Task: estimate the r²SCAN-D4/SMD//B3LYP-D4 result for the aqueous cleavage of the Hf-O bond of Hf(OH)F2-OHf(OH)3 (a cluster model of HfO2) by HF2⁻ (3 further explicit waters, etchant at 1 mol/L, a path on which the metal first binds the new group) (remark: this method missed its lab check; the change with temperature is unreliable; the metal has fewer neighbors than in many solids, so may react far more easily than its film; the metal may hold too few waters; ωB97M-V's barriers on metals are below measured ones; forms with a further bridge, which can be much lower, were left out).
Answer: log10 of the Eyring rate per bond in s⁻¹ (80 °C, 1 mol/L of etchant) 4.3

Q: What does transition-state theory on r²SCAN+rVV10 give for the reaction SiH2(g) + H* → SiH3* (insertion in a surface bond) at a surface N atom on H/GaN(000-1) (H on three top atoms in four, 1.05 nm² cell) (remark: not checked against measurements)?
A: The log10 of the rate constant of crossing the barrier in s⁻¹ (from the adsorbed state, 700 °C) is -0.6, the log10 of the rate constant of crossing the barrier in s⁻¹ (from the adsorbed state, 900 °C) is 2.0 and the log10 of the rate constant of crossing the barrier in s⁻¹ (from the adsorbed state, 1100 °C) is 3.7.

Q: What does RPBE//r²SCAN+rVV10 give for the etch step *GeF2 + *O + HF(g) + HF(g) → *GeF2-F + *O-H + HF(g) (HF splitting its H-F bond over GeF2 and O, with a second HF as the proton's relay) on fluorinated r-GeO2(110) with 5.6 terminal F and 5.6 μ-F per nm² (at a site with one Ge that starts bonded to O at 1.84, O at 1.84, O at 1.86, O at 1.86, F at 1.92 and F at 1.92 Å, 1.07 nm² cell) (remark: not checked against measurements; other bonds change too; sensitive to the slab's thickness)?
A: The overall barrier (largest rise from any state to a later one, desorption included) is 2.61 eV.

Q: What does r²SCAN with a full core hole give for an O atom (neighbours Ga at 1.96 Å (which has 5 O), Zn at 2.09 Å (6 O), In at 2.19 Å (6 O), In at 2.23 Å (6 O)) in amorphous phase of InGaZnO4 (270 K/ps quench) (defect-free, quenched sample 7, 1 eV broadening, energy scale calibrated to ZnO's measured peak) (remark: not checked against measurements; a learned potential made the glass)?
A: The peak cross-section of the O K-edge absorption (1st of 4 peaks) is 0.95 Mb, the peak cross-section of the O K-edge absorption (2nd of 4 peaks) is 0.99 Mb, the peak cross-section of the O K-edge absorption (3rd of 4 peaks) is 0.70 Mb and the peak cross-section of the O K-edge absorption (4th of 4 peaks) is 0.31 Mb.